Crystal & Case & Theory & Strain energy [meV/atom] & Average of the two in-plane principal stresses (tension taken as positive) [GPa] \\
\hline
α-quartz SiO2 & ε_biax = +3% in the (11-20) plane & BKS (force field) & 7.646 & 3.056 \\